Calculated properties

AgLaOSe (space group P4/nmm, #129), evaluated at temperature T = 300 K
functional: r²SCAN
lattice thermal conductivity κL: 1.8 W/m·K
phonon thermal conductivity of the isotopically pure crystal: 1.8 W/m·K
lattice thermal conductivity κL for 100 nm grains: 1.6 W/m·K
lattice thermal diffusivity: 0.93 mm²/s
constant-volume heat capacity: 1.91 MJ/(m³ K)
heat-capacity-weighted anharmonic phonon linewidth as a percentage of frequency: 7.2